First-principles data

Compound & Symmetry & Functional & Remark & Energy of formation [eV/atom] & lab value \\
\hline
trigonal NiPtPb2 & P-3m1 & SevenNet-0 (machine-learned potential) & - & -0.1 & - \\
Al5N2P3 & R3m & GGA-PBEsol & - & -0.6 & - \\
monoclinic ordered PbGe1.5Si1.5 & Pm & LDA & - & 0.2 & - \\
rhombohedral RbYSTe & R3m & vdW-DF-cx & - & -1.7 & - \\
Mg4OTe3 & R3m & r²SCAN & - & -1.2 & - \\
Sr2MgN6C6O6 & R-3 & HSE & - & -1.2 & - \\
Pt2Zn2Si & P-3m1 & r²SCAN & - & -0.5 & - \\
Ti2CoGe & F-43m & SevenNet-0 (machine-learned potential) & - & -0.3 & - \\
trigonal ZnP2 & P-3m1 & SOGGA & doubtful: it includes the strain energy of another functional's geometry & 0.1 & ZnP2 (phase not stated): formation enthalpy = -101.7 kJ/mol, or -0.3513 eV/atom (298 K, relative to white phosphorus) \\
WNbGe2Si2 & Cm & HSE & doubtful: it includes the strain energy of another functional's geometry & -0.3 & - \\
monoclinic TlInPBi & Cc & r²SCAN+D3(BJ) & - & 0.0 & - \\
Li3Tl2Br5 & C2/m & PET-MAD-S 1.6 (machine-learned potential) & - & -1.5 & - \\